First-principles data

Crystal, Symmetry, System, Theory, Heat of formation [eV atom⁻¹], lab value
Sc4Bi2O, I4/mmm, -, r2SCAN+rVV10, -1.4, -
Ru2WAl, Fm-3m, spin-restricted, r²SCAN, -0.4, -
Ti11Ta7Sn9C12, P31m, -, r²SCAN, -0.7, -
NiNb3F18, P-1, -, r2SCAN+rVV10, -3.1, -
Ni3CdB2, P6222, -, r²SCAN, -0.2, -
Cs2ZnSnSe4, P42/mcm, -, r2SCAN+rVV10, -1.0, -
GaSiSe, R-3m, -, r2SCAN+rVV10, -0.4, -
TiP, P63/mmc, -, r²SCAN, -1.3, "formation enthalpy = -282.8 kJ/mol (298 K, relative to red phosphorus)"